{"formula": "interstitial O2 in a-InGaZnO with In:Ga:Zn = 1:1:2", "case": "mean over sites next to voids", "xc": "HISS + transition-state theory with r2SCAN prefactors", "remark": "a learned potential made the glass; not checked against measurements; it may sooner change its charge at most sites; a lower hop is often missed; one hop doesn't show how mobile it is", "log10 of the lowest-barrier hop's rate per second, charge 0, O2 moving to another site, at 100 °C": -13.2, "log10 of the lowest-barrier hop's rate per second, charge 0, O2 moving to another site, at 250 °C": -5.9, "log10 of the lowest-barrier hop's rate per second, charge 0, O2 moving to another site, at 400 °C": -1.9}
{"formula": "TaSi2", "sg": "#180", "case": "unsupported Ø 0.45 nm nanowire with [10-10] axial orientation, made, 9 atoms per unit cell, composition Ta3Si6, T = 300 K, transport along the wire axis", "xc": "PBEsol + non-self-consistent spin-orbit coupling on rescaled r2SCAN geometries", "remark": "not checked against measurements; partly reconstructed from the ideal cut", "ballistic Landauer conductance at μ − EF = -0.2 eV [G₀]": 0.903, "ballistic Landauer conductance at μ − EF = -0.1 eV [G₀]": 1.90, "ballistic Landauer conductance at μ − EF = +0.1 eV [G₀]": 1.58, "ballistic Landauer conductance at μ − EF = +0.2 eV [G₀]": 1.15}
{"formula": "self-adatom on Ir(111) precovered with 3.9 N atoms nm⁻²", "case": "slab cell with a surface area of 1.03 nm²", "xc": "rev-vdW-DF2", "remark": "this method missed its lab check on clean surfaces", "ΔEf (reference: Ir(s)) [eV]": 2.19, "change in adsorption energy relative to the clean surface (positive = weaker binding) [eV]": 0.36}
{"formula": "amorphous oxide with a metal composition of In:Ga:Zn = 2:3:1", "case": "O atom (bonded to 2 In and 2 Ga; 2.77 Å from the defect) at an O vacancy (charge +2; the missing O was bonded to 1 In and 2 Ga; nearest metals Ga at 2.4 Å, In at 2.5 Å, Ga at 3.4 Å, In at 3.4 Å and Ga at 3.4 Å)", "xc": "r2SCAN", "remark": "such values missed their lab check; a learned potential made the glass; includes a lasting rearrangement of the glass; the sign means little, as η is near 1", "C_Q(¹⁷O) [MHz]": 2.62, "EFG asymmetry parameter η": 0.91}
{"formula": "adsorbed NO on Mo(110) with preadsorbed N(CH3)2 at 4.5 per nm²", "case": "slab cell with a surface area of 1.12 nm²", "xc": "r2SCAN+rVV10//rev-vdW-DF2", "remark": "the same calculation in rev-vdW-DF2 missed its lab check on clean surfaces; the layer rearranges into a higher form than its reference, and a lower one may exist", "binding energy to the surface (negative if bound) [eV]": -3.69, "change in adsorption energy relative to the clean surface (positive = weaker binding) [eV]": 0.27}
{"formula": "SiH2Cl2* → SiHCl2* + H* on Cl-precovered, Si-terminated NbSi2(10-12) (9.1 Cl/nm²)", "case": "slab cell with a surface area of 1.53 nm²", "xc": "optB88-vdW//rev-vdW-DF2", "remark": "the same calculation in rev-vdW-DF2 missed its lab check on clean surfaces' barriers; the surface itself rearranges; the layer rearranges into a higher form than its reference, and a lower one may exist; the layer rearranges into a lower form than its reference; the layer has a lower arrangement that the search missed; counts from the reactant's rearranged layer; the top may be too high, as its layer is in a higher form than the reactant's; the search may have missed a lower arrangement of the layer; may include a further rebuilding of the surface; the barrier may be far too high, as the top wasn't joined to the reactant; no saddle, as the path falls straight to the products", "maximum energy along the proposed path relative to the separately adsorbed products [eV]": 1.43}
{"formula": "γ-InSe in space group R3m with P on 2% of its Se sites, N(P) = 3.4×10²⁰ cm⁻³", "case": "bulk layered crystal, periodic neutral dopants, site beside 3 In (lower half of its layer, along z), undoped r2SCAN+rVV10 lattice, site symmetry 3m, no SOC", "xc": "LAK on r2SCAN+rVV10 geometries", "remark": "not checked against measurements; another form is close in energy, and other methods may prefer it", "EV − EF (undoped host with the same number of holes in jellium) [eV]": 0.237}
{"formula": "amorphous In-Ga-Zn oxide (In:Ga:Zn = 3:1:1)", "case": "In atom (bonded to 5 O; 3.70 Å from the defect) at interstitial H (charge -1; as H on metal; nearest metals Zn at 1.6 Å, In at 1.9 Å, In at 2.3 Å, Zn at 3.0 Å and Zn at 3.5 Å)", "xc": "r2SCAN", "remark": "such values missed their lab check, which had only other elements; a learned potential made the glass; usually not the lowest form at this charge", "¹¹⁵In quadrupolar coupling constant C_Q [MHz]": 292, "EFG asymmetry parameter η": 0.66}
{"formula": "interstitial O near the interface of Al2O3 on cation-terminated In0.5Ga0.5As(001)", "case": "0.7 Å into the In0.5Ga0.5As from interface 2, the lower cation-terminated (001) face of In0.5Ga0.5As against Al2O3, bonded to 1 As + 1 In at charge +2, bonded to 1 Al + 1 Ga + 1 In at charge -2", "xc": "HISS", "remark": "one site in one model; includes a wider rearrangement of the stack; the defect moves or rebonds away from this site; not converged with the cell's size; a charge may be bound only by the small cell; its depth differs with its charge; the same calculation in HSE06 missed its lab check", "effective electron correlation energy, U_eff, of the defect in charge state -1 [eV]": -0.96}
{"formula": "2H-WSe2", "sg": "P63/mmc", "case": "Mo on W's site next to P on Se's site, 2H polytype, at the measured lattice, charge -1", "xc": "r2SCAN", "Bader partial charge q on one tungsten atom lying 4.2 Å from the defect center [e]": 1.07}
{"formula": "amorphous GaZnO_x (Ga/Zn = 1/1)", "case": "Zn atom (bonded to 4 O; 2.58 Å from the defect) at interstitial H (charge -1; as a hydroxyl; nearest metals Ga at 2.3 Å, Zn at 2.4 Å, Zn at 2.6 Å, Zn at 2.7 Å and Zn at 2.9 Å)", "xc": "HSE06 on r2SCAN geometries", "remark": "such values missed their lab check; a learned potential made the glass; metals trap two of the electrons", "zinc-67 quadrupolar coupling C_Q [MHz]": -18.0}
{"formula": "wurtzite ZnO", "case": "P_O, total magnetic moment 1 μB for q = +6 and 0 μB for q = +5", "xc": "r2SCAN", "remark": "it has rearranged away from the named sites; the same atoms are lower as another defect; an unsure charge correction; one vibration describes it poorly; one charge would lose its carrier to a band; such values missed their lab check", "accepting-mode phonon energy ħΩ for charge state +6, along the +6/+5 configuration coordinate [meV]": 11, "Huang–Rhys factor S for relaxation in charge state +5 from the geometry of charge state +6": 61, "accepting-mode phonon energy ħΩ for charge state +5, along the +6/+5 configuration coordinate [meV]": 11}
{"formula": "sapphire (Al2O3)", "case": "(Hf_Al–v_Al) defect complex, charge-state-specific ground-state geometry", "xc": "HSE06", "remark": "not checked against measurements", "ε(0/−1) − Ev [eV]": 1.55, "pressure coefficient of the (0/-1) transition level relative to the valence band maximum [meV/GPa]": 1, "rate of change with pressure of EC − ET for the (0/-1) level [meV/GPa]": 50}
{"formula": "α-cristobalite SiO2(101) with 4.9 Q³ silanols/nm²", "case": "C atom (bonded to 3 H and C; one of 2 alike) of intact adsorbed InMe2(OiPr), at a coverage of 0.61/nm²", "xc": "r2SCAN on r2SCAN+rVV10 geometries", "remark": "at best metastable, as a reacted form is lower", "Bader charge on C in the ground state [e]": 0.02, "final-state partial charge on C from Bader analysis, including the charge of the core hole [e]": -1.11, "change in adsorbate Bader electron population from the ground state to the core-hole state (overestimates electron transfer)": 0.06, "full span of initial-state C 1s XPS shifts within the set of like atoms (highest − lowest) [eV]": 0.35}
{"formula": "adsorbate-free Cu2O(111)", "case": "reaction Cu* + Ga(CH3)3(g) → [1 Ga in Cu's place, with 2 CH3 adsorbed]* + Cu(CH3)(g) at a top Cu atom (originally bonded to 1 O), 1.24 nm² slab cell", "xc": "RPBE//r2SCAN+rVV10", "remark": "not checked against measurements", "conversion-step reaction energy (negative = exothermic) [eV]": 0.69}
{"formula": "monoclinic ZrO2", "case": "(Cl_O–Hf_Zr) defect complex, charge 0, spin 1/2, on the O site with 3 Zr at a mean 2.09 Å, about C1 symmetry, nucleus: Zr with 7 O at 2.06 to 2.29 Å, 3.12 Å from the atom with the most spin", "xc": "HSE06", "remark": "hardly checked against measurements for such a metal; the orbital term is left out, and may be large; the isotropic part lacks core polarization", "b(⁹¹Zr) (axial hf coupling, A∥ = a + 2b) [MHz]": -6.70}
{"formula": "O vacancy near the interface of SiO2 on Si3N4 (model 2)", "case": "2.2 Å from interface 1 in a-SiO2, coordinated by 2 Si", "xc": "HISS", "remark": "one site in one model; shallow levels aren't counted", "q(EF = E_VBM), a-Si3N4 [e]": 2, "charge state of lowest formation energy at the conduction band minimum of amorphous Si3N4 [e]": -1}
{"formula": "clean Rh(111)", "case": "Al atom (in C2H6Al; bonded to 2 C, and to 3 Rh of the surface) of the adsorbed product of the step AlMe3 → AlMe2* + Me*, at a coverage of 1.01/nm²", "xc": "RPBE ΔSCF on r2SCAN+rVV10 geometries", "remark": "not checked against measurements; the product may have lower forms", "core-level Al 2p3/2 binding-energy shift (relative to Al bonded to 3 C in gaseous AlMe3, after adding the adsorbate-free surface's work function) [eV]": -1.71}
{"formula": "amorphous InGaO_x (In/Ga = 2/1)", "case": "O atom (neighbours In at 2.03 Å (which has 5 O), In at 2.07 Å (6 O), In at 2.10 Å (6 O)), pristine, quenched model 4, 1 eV broadening, energies calibrated against the measured ZnO peak", "xc": "LAK with a full core hole on r2SCAN geometries", "remark": "not checked against measurements; a learned potential made the glass", "oxygen K-edge photoabsorption cross section at peak 1 of 3 [Mb]": 1.09, "σ_abs at O K-edge peak 2 of 3 [Mb]": 0.77, "maximum cross-section of the 3rd of 3 peaks in the O K-edge absorption spectrum [Mb]": 0.74}
{"formula": "amorphous InGaO_x (In/Ga = 1/2)", "case": "Ga atom (with a share of the trapped electrons; neighbours O at 1.89, 1.91 and 2.04 Å; nearest metal In at 2.59 Å; 2.1 Å from the defect) at an O vacancy (charge 0; the missing O was bonded to 3 In and 1 Ga; nearest metals In at 1.7 Å, Ga at 2.1 Å, In at 2.3 Å, In at 2.4 Å and Ga at 3.0 Å)", "xc": "LAK ΔSCF on r2SCAN geometries", "remark": "not checked against measurements; a learned potential made the glass", "ΔBE(Ga 2p) relative to the Ga mean in the defect-free film [eV]": -0.24}
{"formula": "W", "sg": "#223", "case": "A15-type, sheared along [100] on the (011) plane, remaining stresses relaxed to zero", "xc": "PBEsol", "remark": "not checked against measurements", "engineering shear strain at peak shear stress [%]": 24.5}
{"formula": "intermediate in the aqueous oxidation of the Ge-Ge bond of Ge(OGeH3)(GeH3)2-GeH3 (a cluster model of germanium under its native oxide) by peracetic acid", "case": "3 further explicit waters, etchant at 1 mol/L, multistep oxidation; at this point: adduct", "xc": "ωB97M-V/SMD//B3LYP-D4", "Wiberg bond index (WBI) for the Ge-Ge bond to the departing group": 0.96, "IAO-derived charge of the germanium center [e]": 0.39, "IAO charge on the leaving Ge [e]": 0.28}
{"formula": "fully OH-capped 4H-SiC(0001) surface, one OH per topmost Si", "case": "ordered monolayer of the silanetriol C11H26O4Si (O-H* + R-Si(OH)3 → O-Si(OH)2R* + H2O, R = 11-hydroxyundecyl), molecules packed at 3.49 per nm², 2 to a cell", "xc": "rev-vdW-DF2", "remark": "not checked against measurements; on the hexagonally stacked one of this polytype's two terraces; the silanes aren't cross-linked", "per-molecule reaction energy ΔEr (from the uncoated surface and gaseous reactant, ΔEr < 0 favorable) [eV]": -1.31, "reaction energy per unit area relative to the uncoated surface and gas-phase molecules (negative = favorable) [eV/nm²]": -4.6}
{"formula": "GaAlAs2 (P-4m2) doped with oxygen to 3.4×10²⁰ cm⁻³ (1.56% of the arsenic sites)", "case": "ordered alloy, periodic array of neutral dopants, at the undoped r2SCAN lattice, site symmetry mm2, no spin-orbit coupling", "xc": "TASK on r2SCAN geometries", "remark": "not checked against measurements; another form is close in energy, and other methods may prefer it; other states lie between the host-like edges", "calculated energy gap change due to doping, between the band edges of host character [eV]": 0.064}